Compound	Theory	Remark	log10(k∞/s⁻¹) at 200 °C	log10(k∞/s⁻¹) at 300 °C	log10(k∞/s⁻¹) at 400 °C
gas-phase reaction InH2(OSiMe3) → InH + SiMe3(OH)	transition-state theory on PBE0-D3(BJ)	not checked against measurements	-5.9	-2.5	0.0
the gas-phase reaction InH2(iBu) → InH + isobutane	transition-state theory on ωB97M(2)//PBE0-D3(BJ)	not checked against measurements	-11.2	-6.9	-3.9
the gas-phase reaction ZrCl3(NEtMe) → ZrCl3(NHMe) + C2H4	transition-state theory on r2SCAN-D4//PBE0-D3(BJ)	not checked against measurements	-18.3	-12.7	-8.7
the gas-phase reaction Ge(OtBu)4 → Ge(OH)(OtBu)3 + Me2C=CH2	transition-state theory on r2SCAN-D4//PBE0-D3(BJ)	not checked against measurements	-8.4	-4.4	-1.6
the gas-phase reaction Zr(vinyl)(OMe)3 → ZrH(OMe)3 + C2H2	transition-state theory on ωB97M(2)//PBE0-D3(BJ)	not checked against measurements	-8.2	-4.4	-1.7
gas-phase reaction SrEt2 → SrHEt + C2H4	transition-state theory on CCSD(T)//PBE0-D3(BJ)	not checked against measurements; the saddle lies below the separated products	3.9	5.5	6.7
gas-phase reaction TeHI → Te + HI	transition-state theory on r2SCAN-D4//PBE0-D3(BJ)	not checked against measurements; the products need a change of spin	-3.6	-0.7	1.4
gas-phase reaction P(OtBu)3 → P(OH)(OtBu)2 + Me2C=CH2	transition-state theory on CCSD(T)//PBE0-D3(BJ)	not checked against measurements	-10.4	-6.1	-3.1
the gas-phase reaction B(NHtBu)3 → B(NH2)(NHtBu)2 + Me2C=CH2	transition-state theory on ωB97M(2)//PBE0-D3(BJ)	not checked against measurements	-18.7	-13.2	-9.3
gas-phase reaction Ge(OMe)2 → GeH(OMe) + HCHO	transition-state theory on ωB97M-V//PBE0-D3(BJ)	not checked against measurements; the saddle lies below the separated products	-5.6	-2.3	0.1
gas-phase reaction W(O)HCl3 → WOCl2 + HCl	transition-state theory on ωB97M(2)//PBE0-D3(BJ)	not checked against measurements; the products need a change of spin	-5.0	-1.6	0.8
gas-phase reaction Al(nPr)Cl2 → AlHCl2 + propene	transition-state theory on ωB97M(2)//PBE0-D3(BJ)	not checked against measurements	-3.3	-0.5	1.5
gas-phase reaction PH2(tBu) → PH3 + Me2C=CH2	transition-state theory on ωB97M(2)//PBE0-D3(BJ)	not checked against measurements	-18.3	-12.6	-8.6
gas-phase reaction Sc(NHMe)3 → ScH(NHMe)2 + HN=CH2	transition-state theory on r2SCAN-D4//PBE0-D3(BJ)	not checked against measurements; the saddle lies below the separated products	-6.1	-1.8	1.1
gas-phase reaction SiH3(vinyl) → SiH4 + C2H2	transition-state theory on r2SCAN-D4//PBE0-D3(BJ)	not checked against measurements	-28.2	-20.9	-15.7
gas-phase reaction Zn(NMe2)2 → ZnH(NMe2) + MeN=CH2	transition-state theory on ωB97M-V//PBE0-D3(BJ)	not checked against measurements	-6.1	-2.6	-0.1
gas-phase reaction ZrCp(OiPr)3 → ZrCpH(OiPr)2 + Me2CO	transition-state theory on ωB97M-V//PBE0-D3(BJ)	not checked against measurements; the saddle lies below the separated products	-8.4	-4.7	-2.1
the gas-phase reaction HfEt(OMe)3 → HfH(OMe)3 + C2H4	transition-state theory on CCSD(T)//PBE0-D3(BJ)	not checked against measurements	-4.2	-1.2	0.9
gas-phase reaction BMe2(NHiPr) → BHMe2 + HN=CMe2	transition-state theory on CCSD(T)//PBE0-D3(BJ)	not checked against measurements	-11.6	-7.3	-4.2
gas-phase reaction B(NEt2)3 → B(NHEt)(NEt2)2 + C2H4	transition-state theory on ωB97M(2)//PBE0-D3(BJ)	not checked against measurements	-19.2	-13.4	-9.3
gas-phase reaction CaEt2 → CaHEt + C2H4	transition-state theory on CCSD(T)//PBE0-D3(BJ)	not checked against measurements; the saddle lies below the separated products	4.6	6.2	7.3
gas-phase reaction Hf(NMe2)3(NiPr2) → HfH(NMe2)3 + iPrN=CMe2	transition-state theory on PBE0-D3(BJ)	not checked against measurements; the saddle lies below the separated products	-5.2	-2.0	0.2
gas-phase reaction AlH2I → AlH + HI	transition-state theory on CCSD(T)//ωB97M-V	not checked against measurements; the saddle lies below the separated products	-14.2	-9.3	-5.8
gas-phase reaction V(tBu)4 → VH(tBu)3 + Me2C=CH2	transition-state theory on r2SCAN-D4//PBE0-D3(BJ)	not checked against measurements	-2.9	-0.2	1.6
the gas-phase reaction GeMe3(OEt) → GeMe3(OH) + C2H4	transition-state theory on PBE0-D3(BJ)	not checked against measurements	-15.2	-10.1	-6.6
gas-phase reaction Zr(NHMe)(OMe)3 → ZrH(OMe)3 + HN=CH2	transition-state theory on r2SCAN-D4//PBE0-D3(BJ)	not checked against measurements; the saddle lies below the separated products	-6.6	-3.2	-0.8
the gas-phase reaction Ti(nPr)(NMe2)3 → TiH(NMe2)3 + propene	transition-state theory on PBE0-D3(BJ)	not checked against measurements	-3.6	-0.7	1.3
gas-phase reaction BH2(NHMe) → BH + MeNH2	transition-state theory on CCSD(T)//PBE0-D3(BJ)	not checked against measurements; the saddle lies below the separated products	-36.1	-27.2	-21.1
gas-phase reaction W(NtBu)2(OiPr)2 → W(NtBu)2(OH)(OiPr) + propene	transition-state theory on ωB97M(2)//PBE0-D3(BJ)	not checked against measurements	-13.7	-8.9	-5.4
gas-phase reaction GeCl3(NEt2) → GeHCl3 + EtN=CHMe	transition-state theory on CCSD(T)//PBE0-D3(BJ)	not checked against measurements	-18.3	-12.8	-8.9
the gas-phase reaction TeH(nPr) → TeH2 + propene	transition-state theory on PBE0-D3(BJ)	not checked against measurements	-8.6	-4.6	-1.7
gas-phase reaction SiH3(NiPr2) → SiH2 + HNiPr2	transition-state theory on r2SCAN-D4//PBE0-D3(BJ)	not checked against measurements; the saddle lies below the separated products	-15.2	-10.2	-6.7